First-principles data

Q: What does HSE06 on r2SCAN geometries give for an O atom (of a hydroxyl; neighbours Ga at 1.90 Å (which has 4 O), Zn at 2.04 Å (4 O), Zn at 2.26 Å (5 O); H at 1.011 Å; 1.01 Å from the defect) at interstitial H (charge +1; as a hydroxyl; nearest metals Zn at 2.3 Å, Zn at 2.5 Å, Ga at 2.6 Å, Zn at 2.8 Å and Zn at 2.9 Å) in amorphous Ga-Zn-O with Ga:Zn = 1:2 (remark: such values missed their lab check; a learned potential made the glass)?
A: The ¹⁷O QCC (C_Q) is -4.25 MHz and the ηQ is 0.40.